isolated Al atom on a single MoTe2 layer | r2SCAN+rVV10 | shortest adatom–Te bond length at the global-minimum site: 2.87 Å | elevation above the unadsorbed surface's outermost atom at the energetically lowest site: 1.96 Å | QTAIM (Bader) charge at the minimum-energy site: 0.74 e | absolute Hirshfeld spin moment of the adatom at its most stable site: 0.01 μB